First-principles data

At the PBEsol level, Ir at the Co position (Ir<sub>Co</sub>) (13-fold site) in tetragonal ScTi<sub>2</sub>Co<sub>3</sub> (P4/mmm) (site fraction 1/12) shows a D(E) averaged from about 0.4 eV below to about 0.4 eV above E<sub>F</sub> of 0.958 states/eV per atom, a spin polarization around the Fermi energy of 1.31 %, a cell spin magnetic moment of 0.980 Bohr magnetons and a largest single-site spin moment (m<sub>max</sub>) of 0.428 Bohr magnetons. At the PBEsol level, Sr at the La position (Sr<sub>La</sub>) (next to 8 La, 2 Ru and 2 Sn) in monoclinic La<sub>4</sub>RuSn (C2/c) (site fraction 1/16) (remark: doubtful: the cells may differ in a second way, such as a distortion that only some of them made, so their differences needn't come from the stated change) shows a D(E) averaged from about 0.4 eV below to about 0.4 eV above E<sub>F</sub> of 0.984 states/eV per atom. At the optPBE-vdW level, orthorhombic K<sub>2</sub>CuPbN<sub>6</sub>O<sub>12</sub> (Fmmm) shows a D(E) averaged from about 0.4 eV below to about 0.4 eV above E<sub>F</sub> of 0.229 states/eV per atom and a largest single-site spin moment (m<sub>max</sub>) of 0.001 Bohr magnetons. At the r2SCAN level, Sc at the Ti position (Sc<sub>Ti</sub>) (next to 2 Ir and 6 Ru) in orthorhombic Ti<sub>6</sub>Ru<sub>5</sub>Ir (Immm) (site fraction 1/12) shows a D(E) averaged from about 0.4 eV below to about 0.4 eV above E<sub>F</sub> of 0.316 states/eV per atom. At the HSE12 level, tetragonal PdGa<sub>4</sub>Al (I4/mcm) (remark: doubtful) shows a D(E) averaged from about 0.4 eV below to about 0.4 eV above E<sub>F</sub> of 0.190 states/eV per atom. At the vdW-DF-cx level, Ta at the Y position (Ta<sub>Y</sub>) in tetragonal Y<sub>2</sub>IrPt<sub>3</sub>Al<sub>4</sub> (P-4m2) (site fraction 1/8) shows a D(E) averaged from about 0.4 eV below to about 0.4 eV above E<sub>F</sub> of 0.552 states/eV per atom. According to PBEsol, a neutral Ni-on-Ga antisite in Ni5GaBi (P4/mmm) (28-atom cell) has a D(E) averaged from about 0.4 eV below to about 0.4 eV above E<sub>F</sub> of 1.050 states/eV per atom, a spin polarization around the Fermi energy of -4.95 %, a cell spin magnetic moment of 0.859 Bohr magnetons and a largest single-site spin moment (m<sub>max</sub>) of 0.260 Bohr magnetons. At the HSE06 level, Hf substituting for Ta (next to 8 Ta) in Ta7Mo (C2/m) (1 in 28) shows a D(E) averaged from about 0.4 eV below to about 0.4 eV above E<sub>F</sub> of 0.948 states/eV per atom. According to r2SCAN, tetragonal ScTiNi<sub>2</sub>Pd<sub>4</sub> (P-4m2) has a D(E) averaged from about 0.4 eV below to about 0.4 eV above E<sub>F</sub> of 0.676 states/eV per atom and a mixing energy relative to ScTiPd<sub>6</sub> and ScTiNi<sub>6</sub> in the P4/mmm structure of 29.46 meV per atom. At the r2SCAN level, triclinic Y<sub>3</sub>CuAl<sub>3</sub> (P-1) shows a D(E) averaged from about 0.4 eV below to about 0.4 eV above E<sub>F</sub> of 0.738 states/eV per atom. According to r2SCAN, a neutral Y vacancy (next to 6 Al, 12 Ni and 2 Y) in YNi3AlB (P6/mmm) (36-atom cell) has a D(E) averaged from about 0.4 eV below to about 0.4 eV above E<sub>F</sub> of 0.489 states/eV per atom. At the WC level, LaAl2Sn2 (Fmmm) shows a D(E) averaged from about 0.4 eV below to about 0.4 eV above E<sub>F</sub> of 0.691 states/eV per atom. At the r2SCAN level, Nb at the Sn position (Nb<sub>Sn</sub>) in tetragonal cobalt distannide (CoSn<sub>2</sub>) (I4/mcm) (site fraction 1/16) shows a D(E) averaged from about 0.4 eV below to about 0.4 eV above E<sub>F</sub> of 0.528 states/eV per atom. According to PBEsol, hexagonal Ti<sub>6</sub>CoSb<sub>2</sub> (P-62m) has a D(E) averaged from about 0.4 eV below to about 0.4 eV above E<sub>F</sub> of 0.998 states/eV per atom. At the r2SCAN level, Ta at the Sc position (Ta<sub>Sc</sub>) in orthorhombic ScNiZn<sub>4</sub> (Pmma) (site fraction 1/4) shows a D(E) averaged from about 0.4 eV below to about 0.4 eV above E<sub>F</sub> of 0.429 states/eV per atom. According to rev-vdW-DF2, orthorhombic TiCl<sub>2</sub>I (Cmcm) (remark: doubtful: the cell's symmetry or starting geometry may have kept it from a lower structure) has a D(E) averaged from about 0.4 eV below to about 0.4 eV above E<sub>F</sub> of 1.075 states/eV per atom, a spin polarization around the Fermi energy of 19.34 % and a largest single-site spin moment (m<sub>max</sub>) of 0.136 Bohr magnetons.